[PBEsol on HSE06 geometries] wurtzite GaN (P63mc), Cd on Ga's site next to Fe on Ga's site, charge -1, spin 5/2, about Cs symmetry, nucleus: Ga with 4 N at 1.94 to 1.95 Å, 3.17 Å from the atom with the most spin, mean of 2 alike, the higher in isotropic coupling's size of 2 such: quadrupole coupling eQVzz/h of ⁶⁹Ga = 1.75 MHz, net spin on the atom (in its Voronoi cell) = 0.012 electrons